Calculations on LaPdAl11 in C2/m with r²SCAN yield a cell volume per atom of 17 Å³/atom.